Relaxed structures from a DFT study of a Ge dangling bond (backed by two Si and one Ge) near the interface of SiO2 on relaxed Si0.5Ge0.5(001)

They can include metastable forms and reference structures, such as a clean host or a free molecule. Learned potentials proposed many of the starting structures, and made any amorphous part.

A reaction's end (ClGe47H4O72Si89, net moment 1 μB), relaxed in HSE06:
213
Lattice="11.1006 0 0 0 11.1006 0 0.0499 0.6202 30.3851" pbc="T T T"
O 10.344 5.555 0.131
O 10.936 0.361 0.372
Ge 6.613 1.222 0.538
O 5.567 9.305 0.484
O 3.546 10.883 0.473
Si 4.671 4.83 0.723
Ge 1.551 7.348 0.676
Si 0.967 1.459 0.794
Si 6.6 6.306 0.787
Si 9.886 10.298 0.848
Si 9.502 4.439 0.946
Si 2.703 0.292 1.821
Si 5.886 8.331 1.757
Ge 5.58 2.963 1.939
Si 2.813 5.746 1.925
Si 8.187 0.193 2.065
Ge 10.993 3.036 2.117
Ge 11.086 8.603 2.05
Si 8.171 5.635 2.364
Ge 4.217 7.207 3.235
Ge 4.096 1.584 3.3
Si 1.501 9.915 3.334
Si 1.45 4.376 3.353
Ge 9.657 7.169 3.443
Si 6.985 9.754 3.357
Ge 9.584 1.586 3.467
Si 6.896 4.17 3.582
Ge 0.016 0.144 4.725
Si 2.768 2.981 4.741
Ge 0.015 5.715 4.75
Si 2.838 8.544 4.712
Ge 5.513 11.188 4.664
Ge 5.484 5.699 4.755
Si 8.333 8.536 4.847
Si 8.308 2.927 4.939
Ge 1.41 1.569 6.131
Ge 1.449 7.133 6.111
Si 4.137 9.89 6.136
Ge 6.918 1.462 6.171
Si 4.096 4.341 6.156
Si 9.711 4.353 6.179
Ge 6.951 7.084 6.154
Si 9.719 9.898 6.168
Ge 0.018 2.98 7.541
Ge 5.536 2.962 7.518
Si 2.749 5.698 7.53
Si 8.326 5.693 7.541
Ge 0.032 8.53 7.535
Ge 5.548 8.534 7.522
Si 2.773 11.244 7.514
Si 8.332 11.215 7.55
Ge 4.122 1.556 8.917
Ge 9.694 1.551 8.912
Si 1.413 4.34 8.927
Si 6.974 4.314 8.91
Ge 4.128 7.11 8.898
Ge 9.687 7.112 8.915
Si 1.437 9.889 8.929
Si 6.968 9.874 8.921
Si 2.781 2.986 10.295
Si 8.345 2.963 10.29
Ge 5.547 5.689 10.276
Ge 11.086 5.677 10.303
Si 2.789 8.514 10.305
Si 8.31 8.52 10.29
Ge 0.021 11.25 10.314
Ge 5.569 11.254 10.302
Si 9.673 9.876 11.649
Ge 1.442 1.593 11.71
Ge 6.995 1.581 11.702
Si 4.138 4.34 11.673
Si 9.685 4.308 11.695
Ge 1.424 7.074 11.678
Ge 6.951 7.105 11.681
Si 4.162 9.878 11.671
Si 8.305 5.67 13.037
Ge 11.06 8.485 12.997
Si 2.84 11.261 13.039
Ge 0.023 3.006 13.12
Ge 5.59 3.049 13.064
Si 2.765 5.644 13.085
Ge 5.53 8.508 13.09
Si 8.361 11.241 13.061
Si 1.385 9.884 14.273
Ge 4.252 1.578 14.43
Ge 9.7 7.006 14.412
Si 7.023 9.846 14.415
Ge 9.696 1.575 14.474
Si 6.931 4.445 14.513
Ge 4.062 7.089 14.471
Si 1.448 4.321 14.569
Si 2.611 8.522 15.728
Si 8.315 3.033 15.802
Si 8.383 8.469 15.764
Ge 0.078 11.219 15.768
Ge 5.713 11.241 15.815
Si 2.818 2.865 15.892
Ge 0.046 5.746 15.958
Ge 5.51 5.837 15.957
Ge 3.741 10.256 16.859
Si 2.006 0.849 16.968
Si 10.187 9.415 16.951
Si 0.821 7.759 17.091
Si 7.134 1.564 17.159
Si 4.215 4.255 17.235
Si 6.953 7.32 17.25
Ge 9.819 4.157 17.314
H 10.806 3.085 17.798
O 8.356 0.942 18.094
O 7.646 6.211 18.206
O 6.374 8.468 18.285
H 3.924 9.871 18.322
Si 5.483 2.629 18.397
O 3.265 5.058 18.353
O 9.794 9.861 18.492
O 1.819 0.747 18.629
O 1.041 7.647 18.739
O 4.312 1.549 18.794
Si 8.798 5.458 19.044
Si 8.909 11.008 19.204
O 0.864 5.178 19.508
Si 2.886 1.544 19.55
O 2.223 2.996 19.634
Si 2.348 4.574 19.597
O 9.826 6.591 19.601
O 6.147 3.094 19.801
Si 0.323 6.672 19.811
Si 6.548 9.094 19.767
O 7.588 10.32 19.843
O 9.84 0.663 20.315
O 8.093 4.758 20.331
O 5.105 9.612 20.315
Si 6.66 4.203 20.834
O 7.059 7.955 20.815
O 5.538 5.365 20.883
O 3.175 1.016 21.034
O 2.953 5.011 21.018
O 3.888 7.417 21.085
O 0.664 7.109 21.323
Si 4.174 5.896 21.542
Si 4.323 8.9 21.548
Si 10.429 11.41 21.789
O 3.033 9.727 22.026
O 9.959 9.892 22.03
O 0.932 11.427 22.034
Si 2.527 11.258 22.225
O 6.828 3.478 22.255
Si 6.846 7.941 22.419
O 5.435 8.697 22.733
O 9.772 1.285 22.885
Si 0.531 6.87 22.908
O 6.858 6.43 22.971
O 4.184 5.767 23.154
O 8.018 8.668 23.2
O 11.018 5.426 23.28
Si 9.546 9.086 23.349
O 1.954 7.028 23.641
O 10.609 7.918 23.555
O 3.083 0.635 23.666
Si 6.514 3.062 23.774
O 5.128 2.264 23.903
Si 9.252 1.968 24.247
O 7.646 2.032 24.265
O 9.828 3.447 24.295
Si 3.207 6.298 24.327
Si 10.115 4.986 24.545
Si 7.161 5.911 24.474
Si 4.039 1.404 24.725
O 6.518 4.435 24.655
O 8.749 5.833 24.657
O 9.537 9.965 24.665
O 2.792 5.049 25.244
O 3.962 7.392 25.241
O 3.111 2.457 25.514
O 6.558 7.009 25.514
O 9.733 1.221 25.593
O 4.75 11.533 25.823
O 10.893 5.193 25.937
Si 10.105 10.785 25.89
O 0.611 10.616 25.996
Si 5.224 7.591 26.215
Si 3.168 3.869 26.268
O 5.24 9.124 26.726
O 4.614 4.113 26.95
Si 4.506 10.543 27.101
O 2.902 10.385 27.212
O 9.448 10.22 27.252
Si 1.411 10.927 27.371
O 2.149 3.855 27.491
Si 10.626 5.091 27.52
O 5.03 6.632 27.543
O 1.293 1.404 27.632
O 9.122 5.587 27.87
O 10.799 3.556 28.046
Si 5.209 5.077 28.083
O 6.752 4.671 28.231
Si 1.152 2.865 28.265
O 0.593 6.066 28.259
H 4.311 7.426 28.518
O 5.021 11.13 28.539
Si 10.167 9.704 28.604
O 0.629 10.177 28.574
O 10.214 8.113 28.767
Si 7.984 5.387 28.996
Cl 3.689 8.29 29.349
O 4.46 5.037 29.509
Si 0.143 7.059 29.468
H 7.418 2.349 29.703
O 7.385 6.758 29.663
O 1.56 2.799 29.817
O 9.338 10.326 29.834
O 8.556 4.421 30.176
Si 5.072 11.285 30.186

A reaction's end (ClGe47H4O72Si89, net moment 1 μB), relaxed in HSE06:
213
Lattice="11.1006 0 0 0 11.1006 0 0.0499 0.6202 30.3851" pbc="T T T"
O 10.24 5.545 0.06
O 10.917 0.408 0.329
Si 6.576 6.295 0.38
Ge 6.603 1.182 0.529
Ge 1.503 7.116 0.483
O 3.481 11.007 0.465
Si 4.657 4.805 0.62
Si 0.918 1.518 0.823
O 5.422 9.371 0.77
Si 9.914 10.295 0.79
Si 9.411 4.433 0.902
Si 2.675 0.369 1.844
Ge 5.602 2.991 1.889
Si 2.808 5.677 1.894
Ge 0.103 8.611 1.916
Si 8.198 0.174 2.043
Ge 10.926 3.09 2.137
Si 5.788 8.445 2.065
Si 8.043 5.798 2.171
Ge 4.105 1.655 3.291
Ge 4.103 7.189 3.276
Ge 9.667 7.213 3.293
Si 1.506 9.941 3.312
Si 1.42 4.385 3.363
Ge 9.544 1.603 3.458
Si 6.884 4.287 3.489
Si 6.993 9.869 3.474
Ge 5.499 0.196 4.715
Ge 11.095 0.161 4.7
Si 2.762 3.014 4.746
Ge 5.45 5.724 4.747
Ge 11.075 5.767 4.703
Si 2.783 8.581 4.743
Si 8.378 8.554 4.813
Si 8.275 3.012 4.877
Ge 1.404 1.579 6.112
Si 9.696 4.389 6.147
Ge 6.959 7.11 6.114
Ge 1.391 7.171 6.117
Si 4.131 9.925 6.132
Ge 6.908 1.572 6.181
Si 4.078 4.376 6.166
Si 9.72 9.922 6.166
Si 2.761 0.165 7.517
Si 8.321 0.167 7.521
Ge 5.514 3.019 7.548
Ge 11.109 3.007 7.511
Si 2.721 5.738 7.521
Si 8.313 5.717 7.527
Ge 5.559 8.564 7.498
Ge 11.108 8.566 7.56
Ge 4.109 1.581 8.922
Ge 9.691 1.58 8.898
Si 1.399 4.363 8.916
Si 6.966 4.356 8.922
Ge 4.125 7.143 8.879
Ge 9.663 7.134 8.918
Si 1.431 9.916 8.939
Si 6.964 9.914 8.903
Si 2.766 3.012 10.295
Si 8.339 2.986 10.286
Ge 5.534 5.725 10.279
Ge 11.074 5.697 10.3
Si 2.789 8.537 10.302
Si 8.295 8.552 10.287
Ge 5.561 11.277 10.3
Ge 11.112 11.28 10.315
Si 9.668 9.897 11.648
Ge 1.434 1.616 11.714
Ge 6.992 1.599 11.703
Si 9.678 4.324 11.695
Si 4.131 4.362 11.674
Ge 1.424 7.09 11.675
Ge 6.94 7.135 11.685
Si 4.159 9.898 11.673
Si 8.295 5.686 13.032
Ge 11.057 8.501 12.996
Si 2.835 11.28 13.04
Ge 11.116 3.023 13.127
Ge 5.585 3.067 13.066
Si 2.761 5.66 13.093
Ge 5.52 8.527 13.1
Si 8.356 11.256 13.066
Si 1.386 9.896 14.276
Ge 4.249 1.593 14.435
Ge 9.698 7.011 14.408
Si 7.019 9.856 14.421
Ge 9.695 1.587 14.483
Si 6.931 4.459 14.52
Ge 4.065 7.099 14.486
Si 1.446 4.332 14.576
Si 2.609 8.532 15.735
Si 8.314 3.044 15.813
Si 8.374 8.465 15.763
Ge 0.079 11.228 15.776
Ge 5.709 11.252 15.817
Si 2.815 2.875 15.903
Ge 0.039 5.75 15.963
Ge 5.514 5.843 15.978
Si 10.185 9.406 16.934
Ge 3.743 10.264 16.869
Si 2.007 0.857 16.983
Si 0.82 7.758 17.093
Si 7.138 1.562 17.164
Ge 9.824 4.158 17.331
Si 4.222 4.252 17.252
Si 6.97 7.312 17.282
H 10.822 3.083 17.788
O 8.369 0.928 18.08
O 7.671 6.201 18.231
O 6.403 8.455 18.327
H 3.94 9.873 18.329
Si 5.489 2.619 18.409
O 3.291 5.051 18.386
O 9.775 9.824 18.475
O 1.823 0.754 18.643
O 1.031 7.649 18.74
O 4.317 1.544 18.814
Si 8.811 5.443 19.084
Si 8.921 10.991 19.189
O 0.895 5.185 19.536
Si 2.891 1.539 19.574
Si 2.374 4.573 19.634
O 9.843 6.569 19.647
O 2.238 2.994 19.665
O 6.155 3.095 19.804
Si 0.343 6.676 19.835
Si 6.576 9.09 19.807
O 7.599 10.332 19.855
O 9.893 0.623 20.275
O 5.128 9.601 20.346
O 8.104 4.733 20.364
Si 6.665 4.181 20.864
O 5.564 5.359 20.918
O 7.106 7.976 20.872
O 3.173 0.998 21.054
O 2.981 5.001 21.057
O 3.923 7.402 21.114
O 0.708 7.135 21.335
Si 4.203 5.886 21.586
Si 4.35 8.885 21.58
Si 10.447 11.349 21.757
O 3.045 9.699 22.033
O 9.976 9.826 21.984
O 0.94 11.388 22.061
Si 2.54 11.226 22.247
O 6.781 3.426 22.273
Si 6.879 7.951 22.477
O 9.727 1.206 22.821
O 5.457 8.698 22.771
Si 0.574 6.877 22.921
O 6.893 6.433 23.011
O 11.055 5.427 23.25
O 4.217 5.765 23.196
O 8.046 8.684 23.273
Si 9.588 9.083 23.354
O 10.642 7.91 23.577
O 3.115 0.578 23.687
O 1.992 7.033 23.667
Si 6.506 3.023 23.808
O 5.108 2.258 24.005
O 9.677 3.457 24.011
Si 9.216 1.943 24.151
O 7.611 1.936 24.251
Si 10.099 4.923 24.447
Si 3.217 6.261 24.371
Si 7.197 5.898 24.513
O 9.668 10.027 24.624
O 6.592 4.401 24.672
O 8.799 5.85 24.671
Si 4.026 1.349 24.787
O 2.719 4.968 25.184
O 3.968 7.276 25.369
O 9.795 1.303 25.519
O 3.039 2.378 25.538
O 6.573 6.966 25.559
O 10.897 4.872 25.841
Si 10.172 10.874 25.86
O 4.719 11.479 25.906
O 0.672 10.736 26.035
Si 3.115 3.82 26.236
Si 5.243 7.484 26.346
O 5.274 9.041 26.803
O 4.566 4.089 26.874
O 2.918 10.198 27.241
O 9.471 10.297 27.201
Si 4.514 10.438 27.159
Si 10.571 4.794 27.41
Si 1.48 10.857 27.433
O 2.131 3.829 27.494
O 5.126 6.535 27.648
O 9.017 5.136 27.676
O 1.558 1.3 27.847
O 10.832 3.304 28.011
Si 5.15 4.974 28.084
O 0.403 5.905 28.141
Si 1.238 2.79 28.322
O 6.622 4.329 28.305
Si 10.141 9.677 28.535
O 10.133 8.068 28.61
O 0.615 10.088 28.565
O 4.997 10.993 28.632
Si 7.958 5.015 28.881
Si 11.095 6.951 29.3
O 7.503 6.458 29.424
O 4.327 4.888 29.479
H 7.402 2.225 29.663
Cl 3.274 8.538 29.804
O 9.346 10.286 29.797
O 1.564 2.896 29.891
O 8.623 4.211 30.139
H 6.249 8.248 30.271
Si 5.013 11.265 30.263
